Calculated properties

MACE-MPA-0 (machine-learned potential) run on Nb2MoCo in P4/mmm, no. 123 finished: lowest Γ-point phonon frequency excluding acoustic modes (imaginary reported as negative) = 99.99 cm-1